DFT results

[isotropic Eliashberg theory in r2SCAN] Ca2Zn (I4/mmm): r2SCAN superconducting transition temperature from isotropic Eliashberg theory including any spin-orbit correction = 0.0 K
[Eliashberg theory (on r2SCAN's linear response, with PBEsol's spin-orbit correction)] Hf2NbIn (Fm-3m), spin-orbit: if heavy: r2SCAN superconducting transition temperature from isotropic Eliashberg theory including any spin-orbit correction = 0.7 K, superconducting transition temperature from anisotropic Eliashberg theory in r2SCAN, including any correction for spin-orbit coupling = 0.7 K, dimensionless e-ph coupling constant = 0.48, ωln = 12.2 meV, linear specific heat coefficient γel (r2SCAN, incl. any SOC correction) = 10.94 mJ/(mol K²), r2SCAN London penetration depth λL in the clean limit, including any SOC correction = 57 nm
[Eliashberg theory (on r2SCAN's linear response, with PBEsol's spin-orbit correction)] Nb3AuZn (I4mm), spin-orbit: if heavy: r2SCAN superconducting transition temperature from isotropic Eliashberg theory including any spin-orbit correction = 0.7 K, superconducting transition temperature from anisotropic Eliashberg theory in r2SCAN, including any correction for spin-orbit coupling = 0.7 K, dimensionless e-ph coupling constant = 0.46, ωln = 15.0 meV, linear specific heat coefficient γel (r2SCAN, incl. any SOC correction) = 8.71 mJ/(mol K²), r2SCAN London penetration depth λL in the clean limit, including any SOC correction = 64 nm
[isotropic Eliashberg theory in r2SCAN] Ti4NbGe3 (P-31m), spin-orbit: if heavy: r2SCAN superconducting transition temperature from isotropic Eliashberg theory including any spin-orbit correction = 0.4 K